Calculated properties

Calculations on Cs2NaCmI6 (space group No. 225) with r2SCAN+rVV10 yield a total magnetic moment of 7 μB per formula unit and a spontaneous magnetization of 0.18 T. Calculations on Cm2Se2S (space group No. 63) with r2SCAN+rVV10 yield a total magnetic moment of 0.00 μB per formula unit. Calculations on Ba2ScCmO6 (space group No. 225) with r²SCAN yield a total magnetic moment of 5 μB per formula unit, a spontaneous magnetization of 0.38 T and a spin polarization of the density of states at the Fermi level of 100 %. Calculations on LaCo2CmO6 (space group No. 26) with r2SCAN+U yield a total magnetic moment of 0.00 μB per formula unit. With r2SCAN+rVV10, we obtain for CsCmS4 (space group No. 125) a total magnetic moment of 0.00 μB per formula unit. Calculations on CeCmV2O8 (space group No. 119) with r2SCAN+U yield a total magnetic moment of 8 μB per formula unit and a spontaneous magnetization of 0.53 T. With r²SCAN, we obtain for LiCm(CO3)2 (space group No. 15) a total magnetic moment of 7 μB per formula unit and a spontaneous magnetization of 0.75 T. Calculations on Cm2WN4 (space group No. 70) with r²SCAN yield a total magnetic moment of 0.00 μB per formula unit.